compound	case	method	remark	unrelaxed removal energy of neutral F (all atoms fixed) [eV]
fluorinated α-Al2O3(0001), with 15.3 bridging F per nm²	recoil ejection of F from the surface, kick 25° from the outward normal at a random open azimuth to the F atom, which has 2 F-Al bonds to the surface and is outermost, 1.37 nm² cell at 0 K	RPBE on r2SCAN geometries	not checked against measurements	7.18